Simulation summary

Compound; Space group; System; Functional; Remark; Result
Ga2Al3As5; Cm; Pb substituting for Ga (site 2 of 2), 1 in 6; DFT-r2SCAN; doubtful; "cell spin magnetic moment 0.249 μ_B; largest on-site spin moment 0.026 μ_B"
MgGdGa intermetallic; P-62m; substitutional Si impurity at the Ga site (Si(Ga)) (next to 6 Gd and 3 Mg), 11.1% Si doping; DFT-PBEsol; -; "cell spin magnetic moment 63.75 μ_B; largest on-site spin moment 6.987 μ_B"
ordered KCl0.5Br0.5; R-3m; substitutional O impurity at the Cl site (O(Cl)), 1-in-7 replacement; DFT-r2SCAN; -; "cell spin magnetic moment 0.997 μ_B; largest on-site spin moment 0.746 μ_B"
ordered Ge1.5Si1.5N4; P-6; substitutional Sb impurity at the Ge site (Sb(Ge)), 1-in-6 replacement; r²SCAN+D3(BJ); doubtful; "cell spin magnetic moment 0.336 μ_B; largest on-site spin moment 0.068 μ_B"
ordered MgSn0.5Si0.5N2; I-4; neutral Mg monovacancy (V(Mg)) (site 2 of 2), 40-atom supercell; DFT-PBE; -; "cell spin magnetic moment 2 μ_B; largest on-site spin moment 0.233 μ_B"
ordered MoSSe0.5Te0.5; P3m1; neutral Se monovacancy (V(Se)) (site 2 of 2), 36-atom supercell; vdW-DF2; -; "cell spin magnetic moment 0.032 μ_B; largest on-site spin moment 0.009 μ_B"
ilmenite-type LiNbO3; R-3; neutral H interstitial, 40-atom cell; DFT-PBE; -; "cell spin magnetic moment 1 μ_B; largest on-site spin moment 0.515 μ_B"
Hf2Sn2Se3S5; P1; N substituting for S (site 1 of 5), 1 in 10; DFT-HSE06; doubtful; "cell spin magnetic moment 0.500 μ_B; largest on-site spin moment 0.068 μ_B"
tetragonal perovskite TiPbO3; -; substitutional H impurity at the O site (H(O)) (next to 1 Ti), 16.7% H doping; PBE0; doubtful; "cell spin magnetic moment 0.036 μ_B; largest on-site spin moment 0.023 μ_B"
ordered CuInSe0.5S1.5; C2; substitutional Ni impurity at the Cu site (Ni(Cu)), 1-in-8 replacement; DFT-PBEsol; -; "cell spin magnetic moment 1.078 μ_B; largest on-site spin moment 0.622 μ_B"
Ga3AlO6; R3; Pb substituting for Al, 1 in 4; DFT-PBE; doubtful; cell spin magnetic moment 0.926 μ_B
barium zirconium tin oxide Ba2ZrSnO6; P4/mmm; substitutional In impurity at the Ba site (In(Ba)), 12.5% In doping; DFT (LDA); -; cell spin magnetic moment 1 μ_B
TiSiC2; P3m1; substitutional As impurity at the C site (As(C)) (site 6 of 6), 1-in-24 replacement; DFT-PBE; doubtful; "cell spin magnetic moment 0.000 μ_B; largest on-site spin moment 0.000 μ_B"
bismuth chromium oxide BiCrO3; R32; neutral Bi monovacancy (V(Bi)), 30-atom supercell; AM05; -; "cell spin magnetic moment 15 μ_B; largest on-site spin moment 2.380 μ_B"
ordered SrZr0.2Ti0.8O3; R-3m; neutral Ti monovacancy (V(Ti)) (site 2 of 2), 25-atom supercell; PBE+U; -; "cell spin magnetic moment 4 μ_B; largest on-site spin moment 0.543 μ_B"
α-AlF3; R-3c; neutral F vacancy, 32-atom cell; DFT-PBE; -; "cell spin magnetic moment 1 μ_B; largest on-site spin moment 0.077 μ_B"
ordered Al2Hf0.5Ti0.5O5; Amm2; substitutional N impurity at the O site (N(O)) (next to 2 Al and 2 Hf), 5% N doping; revTPSS; -; "cell spin magnetic moment 1 μ_B; largest on-site spin moment 0.483 μ_B"
Ge3N4; I-43d; substitutional C impurity at the N site (C(N)), 1-in-16 replacement; rVV10; -; "cell spin magnetic moment 0.999 μ_B; largest on-site spin moment 0.373 μ_B"
rock salt CsCl; -; substitutional S impurity at the Cl site (S(Cl)), 1-in-16 replacement; PW91; -; "cell spin magnetic moment 1 μ_B; largest on-site spin moment 0.492 μ_B"
GeSi11; Cm; neutral Si monovacancy (V(Si)) (site 9 of 11), 36-atom supercell; HSE03; doubtful; cell spin magnetic moment 2 μ_B
ordered BiSbSe0.5Te2.5; -; substitutional Sn impurity at the Sb site (Sn(Sb)) in a sheet, 1-in-4 replacement; DFT (LDA); doubtful: the moment doesn't fit the electron count, so bands are partly filled on this k-mesh; "cell spin magnetic moment 0.727 μ_B; largest on-site spin moment 0.106 μ_B"
kalsilite (AlKSiO4); P6_3; substitutional Sb impurity at the Si site (Sb(Si)), 1-in-6 replacement; r²SCAN+rVV10; -; "cell spin magnetic moment 1 μ_B; largest on-site spin moment 0.177 μ_B"
ordered In0.5Ga0.5AlO3; R3; neutral Ga monovacancy (V(Ga)), 40-atom supercell; DFT-PBE; -; "cell spin magnetic moment 2.998 μ_B; largest on-site spin moment 0.368 μ_B"
HfSSe; P3m1; substitutional Ta impurity at the Hf site (Ta(Hf)), 1-in-9 replacement; TASK; doubtful; "cell spin magnetic moment 1 μ_B; largest on-site spin moment 0.482 μ_B"